formula; symmetry; system; functional; effective mass of electrons [mₑ]
lithium cadmium gallium sulfide (LiCd2GaS4); I-4; +4.5% (001) biaxial strain, out-of-plane dimension fixed; r2SCAN meta-GGA; 0.22